According to r2SCAN, Pb3S2Br2 [C2/m] has a mean electron effective mass of 0.34 electron masses.